First-principles data

1. Cr3Si-type Nb₃Al: DFT (r2SCAN) partial DOS of Nb 4d states at E_F per eV and Nb atom 1.82, partial DOS of Al 3p states at E_F per eV and Al atom 0.49
2. intermetallic LaMg₃Pt₂ in Immm, no. 71: DFT (r2SCAN) partial DOS of La 5d states at E_F per eV and La atom 0.87, partial DOS of La 4f states at E_F per eV and La atom 0.080, partial DOS of Pt 5d states at E_F per eV and Pt atom 0.12